Simulation summary

| Formula | Space group | Case | Theory | Remark | Result |
|---|---|---|---|---|---|
| amorphous TiO<sub>2</sub> with 4.1×10¹⁴ OH/cm² | - | HfCl4 adsorbed on a full inhibitor layer of pyridine (bound by pyridine + H* → C5H6N*; 1.4 per nm²), 1.46 nm² cell, gas at 10 Pa | transition-state theory on ωB97M-V//r²SCAN+rVV10 | not checked against measurements; one patch of a glass that a learned potential made; the reference layer relaxed to a lower form; with estimated vibrations | log10 θ<sub>eq</sub> of the intact molecule at 250 °C, neglecting reactions 0.0 |
| InGaZnO<sub>4</sub> in a low-density amorphous state at 4.75 g/cm³ | - | Ga atom (bonded to 4 O; 2.94 Å from the defect) at interstitial H (charge -1; as a hydroxyl; nearest metals Zn at 2.5 Å, In at 2.8 Å, Ga at 2.9 Å, In at 2.9 Å and Ga at 3.5 Å) | HSE06 on r²SCAN geometries | such values missed their lab check; a learned potential made the glass; it may ionize in a larger cell; metals trap two of the electrons, and in HSE06 such forms are almost never as stable as charge +1; includes a lasting rearrangement of the glass | quadrupole interaction constant C_Q of the ⁷¹Ga nucleus -8.3 MHz |
| PhEt overlayer on Mo(321) | - | 1.11 nm² cell, PhEt: ethylbenzene | rev-vdW-DF2 | - | surface work function at 3.6 adsorbates/nm² 3.20 eV; mean Bader partial charge summed over each adsorbate, at 3.6 adsorbates per square nanometer -1.08 e |
| wurtzite AlN | P63mc | interstitial Mg | DD-RSH-CAM | this charge state isn't settled | nearest-neighbour Mg–N distance, charge state +2 2.00 Å; nearest-neighbour Mg–N distance, charge state 0 1.99 Å |
| amorphous indium zinc oxide (5:1 In:Zn) with one O replaced by N | - | at an O site originally bonded to In at 2.04 Å, In at 2.11 Å, In at 2.15 Å | DFT (r2SCAN) | a learned potential made the glass; not checked against measurements, and a related check on crystals missed; a single hole may be bound too weakly; one site in one model | (0/1-) level's depth below the conduction band minimum -0.03 eV; (0/1-) level relative to the valence band maximum 0.78 eV |
| a free-standing (-111) film of 5 cation layers cut from monoclinic (P21/c) ZrO2 | - | with 4 × (O replaced by NH) on each face per 44 Å² cell | one-shot HSE06 on r²SCAN+rVV10 orbitals and geometries | this method missed its lab check; sensitive to the arrangement of H; the k-mesh can miss a band edge | depth of the bulk valence band maximum below the average of the two surface vacuum levels 6.18 eV |
| gaseous RuBr2 | - | name: ruthenium dibromide | ωB97M-V//ωB97X-D3(BJ) | - | Ru 4d contribution to the orbital from which the electron is removed in vertical ionisation 100 %; RMS radius of the vertically ionized orbital 1.0 Å |
| CaAg<sub>2</sub>Ge<sub>2</sub> | I4/mmm | r2SCAN structure | r²SCAN with spin–orbit coupling + Boltzmann transport with a constant relaxation time | the same calculation in r2SCAN missed its lab check on Hall coefficients for a constant mean free path; the mean Hall coefficient's sign depends on the scattering that is assumed | normal Hall coefficient at 295 K (low field along a, negative for n-type conduction) -1.29 ×10⁻¹⁰ m³/C; low-field ordinary Hall coeff. (295 K, B ∥ c, n-type negative) -0.502 ×10⁻¹⁰ m³/C; 295 K ordinary Hall coeff. (low field, avg. over directions, − for electrons, + for holes) -1.02 ×10⁻¹⁰ m³/C |
| isolated hydrogen adatom on an unsupported phosphorene monolayer | - | - | hybrid DFT (HSE06) | such sites, shapes and spins missed their lab check | net spin magnetic moment (q = +1) 0.0 μB; nearest-neighbour H–P distance in charge state +1 1.41 Å; height of the H atom above the outermost atomic plane (q = +1) 0.93 Å; Bader partial charge on the H atom, cell charge +1 -0.44 e; net spin magnetic moment (q = 0) 1 μB; nearest-neighbour H–P distance in charge state 0 1.43 Å |
| transfer of one chlorine atom from adsorbed Mo(NH)Cl to the Mo/N-terminated β-Mo<sub>2</sub>N(001) surface to leave adsorbed Mo(NH) | - | - | rev-vdW-DF2 | - | length of the breaking Mo-Cl bond in the transition state 3.03 Å; magnitude of the TS imaginary frequency with the slab atoms held fixed 43 cm⁻¹; Q<sub>ads</sub>^TS (Bader, net) -0.85 e; ZPE correction to the forward barrier -0.01 eV |
| a-SiO<sub>2</sub> with OH coverage of 4.1 nm⁻² | - | Al atom (in C4H10Al; bonded to 2 C, and to O of the surface) of reacted AlEt3 (split into C4H10Al (on O) and C2H5 (on Si)), coverage 0.69 per nm² | r²SCAN on r²SCAN+rVV10 geometries | one small patch, and a learned potential made the glass; the surface is metastable, as it has a lower form; other products may be lower | ground-state q<sub>Bader</sub>(Al) 2.29 e; Bader charge of Al with the core hole (hole charge included) 2.36 e; ΔN<sub>Bader</sub> of the adsorbate (core-hole state minus ground state, overestimates charge transfer) 0.21 |
| H at an interstitial site in amorphous In-Ga oxide (In:Ga = 3:1 at. ratio) | - | 180-atom sample no. 2 | HSE06 (relaxed in HSE06) + transition-state theory with r²SCAN prefactors | a learned potential made the glass; the activation energy is too high, to judge by measurements | log10 D (cm²/s) at 100 °C, q = +1 -17.3; log10 D (cm²/s) at 200 °C, q = +1 -14.1; log10 D (cm²/s) at 300 °C, q = +1 -11.9; log10 D (cm²/s) at 400 °C, q = +1 -10.4 |
| gas-phase ion-pair formation e⁻ + Me2C=CH2 → CH3C(CH2)2⁺ + H⁻ + e⁻ | - | parent molecule: isobutene | r²SCAN-D4//ωB97X-D3(BJ) | not checked against measurements | 0 K thermochemical threshold energy 10.87 eV |
| gaseous Al(C2H5)(CH3)2 | - | - | ωB97X-D3(BJ) | - | permanent electric dipole moment (μ) 0.10 D |
| gaseous BMe(NMe2)⁻ | - | singlet, anion of: (dimethylamido)(methyl)boron | ωB97X-D3(BJ) | more diffuse functions might bind the anion more; the ion is at best metastable | E<sub>ZPE</sub> 3.276 eV |
| amorphous Al<sub>2</sub>O<sub>3</sub> with 7.2×10¹⁴ OH/cm² | - | inhibitor layer of trichloro(propyl)silane (bound by Si(nPr)Cl3 + H* → SiC3H7Cl2* + HCl), 1.11 nm² cell | r²SCAN+rVV10 | this method missed its lab check on layers' densities and losses; one patch of a glass that a learned potential made; the slab has a lower form | incremental reaction energy per molecule from 0 to 0.9 molecules per nm² -1.09 eV; incremental reaction energy per molecule from 0.9 to 1.8 molecules per nm² -1.05 eV; incremental reaction energy per molecule from 1.8 to 2.7 molecules per nm² -0.71 eV; incremental reaction energy per molecule from 2.7 to 3.6 molecules per nm² 0.13 eV |
| HfOsSi | P-62m | - | DFT (r2SCAN) | not checked against measurements; the lattice has imaginary phonons at 295 K in one or more functionals | total Fermi surface area, summed over both spins 20.8 Å⁻²; mean Fermi velocity v<sub>F</sub> 5.68 ×10⁵ m/s; Fermi-level DOS per atom 0.400 states/(eV atom) |
| Zr2PdH2 | I4/mmm | r2SCAN structure | DFT (PBEsol) | - | ballistic conductance per unit area across the (001) plane 0.752 ×10¹⁵ S/m²; ballistic conductance per unit area across the (100) plane 0.781 ×10¹⁵ S/m²; ballistic conductance per unit area across the (110) plane 0.802 ×10¹⁵ S/m²; ballistic conductance per unit area across the (101) plane 0.792 ×10¹⁵ S/m²; ballistic conductance per unit area across the (111) plane 0.812 ×10¹⁵ S/m² |
| HfO<sub>2</sub>:Nd (Pca2₁, 6.25% cation-site substitution, 1.56% of O sites vacant for charge balance) | - | (001) film at -2% biaxial strain, one quasi-random Hf30Nd2O63 cell | HSE06 on r²SCAN+rVV10 geometries | not checked against measurements; 4f levels left out | calculated E<sub>g</sub> (counting any defect levels) 4.97 eV |
| gallium zinc oxide (amorphous, 1 Ga per 1 Zn) | - | Zn atom (neighbours O at 1.91, 1.94, 2.00 and 2.13 Å; nearest metal Zn at 2.77 Å; 5.2 Å from the defect) at an O vacancy (charge +1; the missing O was bonded to 1 Ga and 3 Zn; nearest metals Ga at 1.9 Å, Zn at 2.5 Å, Zn at 2.6 Å, Zn at 2.7 Å and Ga at 3.6 Å) | HSE06 on r²SCAN geometries | a learned potential made the glass; this form is never the stable one in HSE06 | spin-up minus spin-down s-electron count in the atomic PAW sphere 0.002 electrons; α minus β p-electron population in the atom's PAW sphere 0.002 electrons; on-site d spin population (PAW sphere) 0.001 electrons |
| Ru | P63/mmc | in compression along [0001], other stresses relaxed | DFT (PBEsol) | - | compressive Cauchy stress at a compressive strain of 0.8% 4.92 GPa; compressive Cauchy stress at a compressive strain of 2% 12.8 GPa; compressive Cauchy stress at a compressive strain of 4% 26.8 GPa; compressive Cauchy stress at a compressive strain of 6% 40.8 GPa; compressive Cauchy stress at a compressive strain of 8% 54.3 GPa; compressive Cauchy stress at a compressive strain of 10% 65.8 GPa |
| beta-silicon nitride | - | point defect H<sub>i</sub>, charge 0, spin 1/2, about C3h symmetry, nucleus: Si with 4 N at 1.73 to 1.74 Å, 3.96 Å from the atom with the most spin, mean of 6 alike | PBEsol on HSE06 geometries | this charge is never the stable one | atomic spin population (Voronoi partitioning) 0.000 electrons |
| amorphous multicomponent oxide with In, Ga and Zn cations in a mole ratio of 2:2:1 | - | Zn atom (bonded to 5 O; 3.58 Å from the defect) at interstitial H (charge -1; as a hydroxyl; nearest metals Zn at 2.5 Å, In at 2.6 Å, In at 2.6 Å, Zn at 2.9 Å and Ga at 3.0 Å) | DFT (r2SCAN) | such values missed their lab check; a learned potential made the glass; metals trap two of the electrons, and in HSE06 such forms are almost never as stable as charge +1; includes a lasting rearrangement of the glass; the sign means little, as η is near 1 | ⁶⁷Zn quadrupolar coupling constant C_Q -19.6 MHz; quadrupole asymmetry parameter η 0.93 |
| Cu(111) (clean surface) | - | HfCl4 adsorbed on a full inhibitor layer of pivalic acid (bound by tBuCOOH → C5H9O2* + ½ H2; 3.4 per nm²), less one molecule per cell,, 1.48 nm² cell, gas at 10 Pa | transition-state theory on rev-vdW-DF2//r²SCAN+rVV10 | not checked against measurements; the inhibitors move aside, over an unknown barrier; with estimated vibrations | log10 θ<sub>eq</sub> of the intact molecule at 250 °C, neglecting reactions 0.0 |